gas-phase ion-pair formation e⁻ + Se(NMe2)2 → Se(NMe2)⁺ + NMe2⁻ + e⁻ by r²SCAN-D4//ωB97X-D3(BJ) (remark: not checked against measurements) -> thermochemical threshold energy at 0 K 8.91 eV
the gas-phase dissociative ionization e⁻ + SbClBr → SbCl + Br⁺ + 2 e⁻ by ωB97M-V//ωB97X-D3(BJ) (remark: not checked against measurements) -> thermochemical threshold energy at 0 K 14.32 eV
the gas-phase ion-pair formation e⁻ + CoCl2(py) → CoCl2⁻ + pyridine⁺ + e⁻, py: pyridine by B2GP-PLYP-D3(BJ)//ωB97X-D3(BJ) (remark: not checked against measurements; spin-contaminated) -> thermochemical threshold energy at 0 K 7.81 eV
the gas-phase dissociative ionization e⁻ + Ti(OEt)3 → Ti(OEt)2 + OEt⁺ (rearranged) + 2 e⁻ by r²SCAN-D4//ωB97X-D3(BJ) (remark: not checked against measurements) -> thermochemical threshold energy at 0 K 10.99 eV
reaction CHF2CF2CH2F(g) + e⁻ → CHF2CF2CHF⁻(g, weakly bound fragment complex) + H(g), parent molecule: 1,1,2,2,3-pentafluoropropane by r²SCAN-D4//ωB97X-D3(BJ) (remark: not checked against measurements) -> thermochemical threshold energy at 0 K 1.73 eV
the gas-phase ion-pair formation e⁻ + CF3CH2I → CF3⁻ + CH2I⁺ + e⁻, parent molecule: 1,1,1-trifluoro-2-iodoethane by CCSD(T)//ωB97X-D3(BJ) (remark: not checked against measurements) -> thermochemical threshold energy at 0 K 10.62 eV
gas-phase negative ion formation via e⁻ + ReO2F → ReO2⁻ + F by B2GP-PLYP-D3(BJ)//ωB97X-D3(BJ) (remark: not checked against measurements) -> thermochemical threshold energy at 0 K 3.70 eV
gas-phase dissociative electron attachment e⁻ + Ni(C2Me2)(CO)2 → Ni(C2Me2)(CO)⁻ + CO, C2Me2: 2-butyne by ωB97M-V//ωB97X-D3(BJ) (remark: not checked against measurements; the double hybrid and the other functionals disagree) -> thermochemical threshold energy at 0 K 1.09 eV
non-resonant production of the Pb⁺/H⁻ ion pair by electron impact on gaseous PbH by B2GP-PLYP-D3(BJ)//ωB97X-D3(BJ) (remark: not checked against measurements) -> thermochemical threshold energy at 0 K 8.30 eV
gas-phase ion-pair formation e⁻ + TaMe2 → TaMe⁺ + CH3⁻ + e⁻ by ωB97M-V//ωB97X-D3(BJ) (remark: not checked against measurements) -> thermochemical threshold energy at 0 K 10.00 eV
the gas-phase dissociative ionization e⁻ + ZnMe(NHtBu) → ZnMe⁺ + NHtBu + 2 e⁻ by ωB97M-V//ωB97X-D3(BJ) (remark: not checked against measurements) -> thermochemical threshold energy at 0 K 10.63 eV
gas-phase dissociative electron attachment e⁻ + SiMe2(OH) → SiMe(OH)⁻ + CH3 by r²SCAN-D4//ωB97X-D3(BJ) (remark: not checked against measurements) -> thermochemical threshold energy at 0 K 2.09 eV